At the r2SCAN with half a core hole level, an O atom (of a hydroxyl; neighbours In at 2.24 Å (which has 6 O), In at 2.25 Å (6 O), In at 2.25 Å (5 O); H at 0.977 Å; 0.98 Å from the defect) at interstitial H (charge +1; as a hydroxyl; nearest metals In at 2.8 Å, In at 2.8 Å, Ga at 2.8 Å, In at 2.9 Å and Ga at 2.9 Å) in amorphous InGaZnO4 of low density (4.75 g/cm³) (1 eV broadening, energy scale calibrated to ZnO's measured peak) (remark: such values missed their lab check; a learned potential made the glass) shows a rising-edge energy at 0.25 Mb in the O K-edge absorption spectrum of 533.42 eV, an intensity-weighted mean energy of the O K-edge absorption (528–548 eV) of 539.71 eV, an energy of the 1st of 2 peaks in the oxygen K-edge X-ray absorption spectrum of 535.5 eV and an O K-edge absorption peak energy (2nd of 2 peaks) of 539.8 eV.